crystal; symmetry; theory; strongest infrared line [cm-1]; strongest infrared line's intensity [km/mol]; total infrared intensity [km/mol]; highest polar longitudinal frequency [cm-1]
FO2Ta; No. 9; r2SCAN meta-GGA; 545; 2092; 7779; 1070